Calculated properties

MgRh2PtB (P4/mmm)
functional: SCAN
formation energy from the elements: -0.56 eV/atom

CsCl-type iron monosilicide
functional: MS0
mean density of states in a window of roughly ±0.2 eV centred on EF: 0.083 states/eV per atom

Sc4AsSb2Bi (P2/m)
functional: OFR2
mean density of states in a window of roughly ±0.2 eV centred on EF: 0.159 states/eV per atom

TiWS2Te2 (P-6m2), -1% uniaxial deformation along [11-20]
functional: r2SCAN
maximum local spin moment: 0.103 μ_B

Y3Mg2In (P4/mmm)
functional: r2SCAN+SOC
volume: 27.2 A^3/atom

GaSnSb (P-3m1)
functional: HSE06
volume: 31.3 A^3/atom

Zr3SSeTe4 (P3m1)
functional: HSE03+SOC
mean density of states in a window of roughly ±0.2 eV centred on EF: 0.146 states/eV per atom

KH2N (P21/m)
functional: r2SCAN
one-third of the trace of the high-frequency dielectric tensor: 2.543
orientationally averaged refractive index in the long-wavelength limit: 1.595